Simulation summary

We ran r2SCAN on an O atom (bonded to 1 Ga and 2 Zn; 3.80 Å from the defect) at interstitial H (charge +1; as a hydroxyl; nearest metals In at 2.5 Å, In at 2.5 Å, Zn at 2.6 Å, In at 2.7 Å and In at 2.7 Å) in low-density a-InGaZnO₄ (ρ = 4.75 g/cm³) (remark: such values missed their lab check; a learned potential made the glass) and found that its oxygen-17 quadrupolar coupling C_Q is 4.30 MHz and its ηQ is 0.76.